Computed values

rev-vdW-DF2 gives BaZnInSn (R3m) a formation energy from the elements of -0.35 eV atom⁻¹.

LDA predicts that Nb2Ti2GeSi (P4mm) has a formation energy from the elements of -0.64 eV atom⁻¹.

r2SCAN+D3(BJ)-ATM predicts that CaAl2Ga2O7 (P-1) (remark: doubtful: it includes the strain energy of another functional's geometry) has a formation energy from the elements of -2.83 eV atom⁻¹.

vdW-DF3-opt1 gives ZrAgGa2 (P4/mmm) a formation energy from the elements of -0.42 eV atom⁻¹.

PBEsol predicts that CuPS (Pnma) has a formation energy from the elements of -0.27 eV atom⁻¹.

r2SCAN gives ordered InP0.4As0.4Sb0.2 (R3m) a formation energy from the elements of -0.32 eV atom⁻¹.

PET-MAD-S 1.6 (machine-learned potential) predicts that YAgZnAl2 (I4mm) has a formation energy from the elements of -0.41 eV atom⁻¹.

r2SCAN predicts that ordered Sr0.75Ca0.25Se (Cmmm) has a formation energy from the elements of -2.35 eV atom⁻¹.

vdW-DF predicts that SrLaPd2Sb2 (P-3m1) has a formation energy from the elements of -1.03 eV atom⁻¹.

SCAN gives Si3Sb4 (Fd-3m) a formation energy from the elements of 0.45 eV atom⁻¹.

HSE06 gives CdInPTe (R3m) (remark: doubtful: it includes the strain energy of another functional's geometry) a formation energy from the elements of -0.38 eV atom⁻¹.

PET-OMat-S (machine-learned potential) gives C2V3Mo (P-3m1) a formation energy from the elements of -0.43 eV atom⁻¹.

PBEsol predicts that Ga5N2AsSb2 (R3m) has a formation energy from the elements of 0.09 eV atom⁻¹.

r2SCAN gives WIr5 (Cmmm) a formation energy from the elements of -0.23 eV atom⁻¹.

r2SCAN gives Au3PS4 (P-43m) a formation energy from the elements of 0.03 eV atom⁻¹.

HSE06 gives FeNiCu2 (I-4m2) a formation energy from the elements of 0.03 eV atom⁻¹.

rSCAN gives ordered InSbTe0.5S1.5Se (Pm) (remark: doubtful: it includes the strain energy of another functional's geometry) a formation energy from the elements of -0.32 eV atom⁻¹.

r2SCAN+SOC predicts that HfZrCdAg (P4mm) has a formation energy from the elements of -0.12 eV atom⁻¹.

optB86b-vdW gives CoNiB2 (Pmn2_1) a formation energy from the elements of -0.34 eV atom⁻¹.

PBEsol gives Mg6Zn2N (Fm-3m) a formation energy from the elements of -0.22 eV atom⁻¹.

r2SCAN predicts that Cu2ZnGeSe3Te (Cm) has a formation energy from the elements of -0.37 eV atom⁻¹.

HSE06 gives TaTiPd2 (P4mm) a formation energy from the elements of -0.60 eV atom⁻¹.

PBEsol predicts that WCu4Al (Cmmm) has a formation energy from the elements of 0.12 eV atom⁻¹.

r2SCAN gives Zn2CdTeO6 (R3) a formation energy from the elements of -1.39 eV atom⁻¹.

PET-MAD-S 1.6 (machine-learned potential) gives Ti4TaPd3 (P4/mmm) a formation energy from the elements of -0.40 eV atom⁻¹.

PBEsol gives AgNi4Sn (F-43m) a formation energy from the elements of 0.02 eV atom⁻¹.

PET-OMat-S (machine-learned potential) predicts that CaScZn4 (F-43m) has a formation energy from the elements of -0.26 eV atom⁻¹.

PBEsol predicts that ordered In0.4Ga0.6P0.2As0.8 (R3m) has a formation energy from the elements of -0.25 eV atom⁻¹.

optB88-vdW gives AgSn2 (P6_3/mmc) a formation energy from the elements of 0.11 eV atom⁻¹.

PBEsol gives Be4ZnSe5 (I-4m2) a formation energy from the elements of -0.76 eV atom⁻¹.

rev-vdW-DF2 predicts that CsNa2Sb (R-3m) (remark: doubtful: it includes the strain energy of another functional's geometry) has a formation energy from the elements of -0.44 eV atom⁻¹.

r2SCAN predicts that BaZn2O3 (Immm) has a formation energy from the elements of -2.06 eV atom⁻¹.